Simulation summary

Crystal	Space group	System	Theory	Remark	Result	expt.
infinite-layer SrCuO2	P4/mmm	under uniaxial strain of +2.4% in the [110] direction	DFT-HSE06	-	DOS near E_F (about ±0.2 eV) 0.142 states/eV per atom	-
K2WOCl5	I4mm	-	HSEsol	-	DOS near E_F (about ±0.2 eV) 0.352 states/eV per atom	-
MnPt	Pmma	-	HSEsol	not the ground state; doubtful	DOS near E_F (about ±0.2 eV) 0.286 states/eV per atom; DOS spin polarization near E_F -18.65 %; maximum site-projected spin moment 4.333 Bohr magnetons	MnPt (P4/mmm): ordered moment = 4.3 μB (for Mn, neutron diffraction)
Na2FeO2	P-3m1	-	DFT-PBEsol	not the ground state	DOS near E_F (about ±0.2 eV) 0.461 states/eV per atom; DOS spin polarization near E_F -79.33 %; maximum site-projected spin moment 3.812 Bohr magnetons	-
Ca2Ag3Au	R-3m	-	r²SCAN+rVV10	-	DOS near E_F (about ±0.2 eV) 0.565 states/eV per atom	-
TiV2Sn	Ama2	-	DFT-HSE06	-	DOS near E_F (about ±0.2 eV) 1.015 states/eV per atom	-
BAl4AsSb4	R3m	-	r²SCAN+SOC	-	DOS near E_F (about ±0.2 eV) 0.051 states/eV per atom	-
Zr3N	R-3c	-	AM05	-	DOS near E_F (about ±0.2 eV) 0.812 states/eV per atom	-
MgHf2Rh	P4mm	at 6 GPa	DFT (LDA)	-	DOS near E_F (about ±0.2 eV) 0.401 states/eV per atom; average v_F 4.553 10⁵ m/s	-
NiAgAl4	P4/mmm	-	r²SCAN+rVV10	-	DOS near E_F (about ±0.2 eV) 0.347 states/eV per atom	-
Zr2Al	P-62m	-	DFT (LDA)	-	DOS near E_F (about ±0.2 eV) 0.898 states/eV per atom	-
TaRhCo	P63/mmc	-	DFT-HSE06	-	DOS near E_F (about ±0.2 eV) 0.669 states/eV per atom	-